Computed values

Task: estimate the r2SCAN meta-GGA result for Y_Ru in ruthenium monoaluminide in Pm-3m.
Answer: Bader charge on Y 1.35 e, Y magnetic moment 0 Bohr magnetons, V_rel 14.7 Å3, closest Y-Al contact 2.83 Å and closest Y-Ru contact 2.90 Å

Task: estimate the r2SCAN meta-GGA result for Y diffusion via vacancies in elemental ruthenium in P6_3/mmc (substitutional on the Ru site, paired with V_Ru).
Answer: q_Bader(Y) at the transition state 1.50 e, Y magnetic moment at the saddle point 0 Bohr magnetons, relaxation volume ΔV_rel at the transition state 7.9 Å3 and minimum Y-Ru distance at the transition state 2.65 Å

Q: What does r2SCAN meta-GGA give for cleavage through a sheet of Y on Mo sites in the (100) plane of Mo in Im-3m (2.52 Y per nm² or 1 per 4 primitive cells of the plane, neutral cell, cut between atomic planes 1.58 Å apart, with Y on the relaxed surface after cleaving) (remark: r2SCAN probably overstates the clean faces' magnetism)?
A: The Bader charge on Y is 1.39 e, the closest Y-Mo contact is 3.063 Å and the Y height above the topmost host atom is 0.75 Å.

Q: What does r2SCAN meta-GGA give for W on Hf's site next to Y on Hf's site in HfZrO4 in Pc (polar orthorhombic phase, Hf and Zr in alternate (001) planes, charge +1, atom: Y with 7 O at 2.15 to 2.40 Å, part of the defect)?
A: The ground-state Bader charge of Y is 2.25 e.